DFT results

rhombohedral ordered Cd<sub>0.6</sub>Hg<sub>0.4</sub>Te (R3m) was studied in DFT (PBE), where its elastic modulus C<sub>33</sub> equals 58.41 GPa, its elastic modulus C<sub>44</sub> equals 11.06 GPa and its ν<sub>VRH</sub> equals 0.337.
rhombohedral LiGaAsI (R3m) was studied in DFT (PBE), where its elastic modulus C<sub>33</sub> equals 52.68 GPa and its elastic modulus C<sub>44</sub> equals 8.56 GPa.
HfTiSbP (P63mc) was studied in DFT (PBE), where its elastic modulus C<sub>33</sub> equals 193.5 GPa and its elastic modulus C<sub>44</sub> equals 111.3 GPa.
Cs2AgGaCl6 (P-3m1) was studied in DFT (PBE), where its elastic modulus C<sub>33</sub> equals 29.87 GPa, its elastic modulus C<sub>44</sub> equals 1.16 GPa and its ν<sub>VRH</sub> equals 0.316.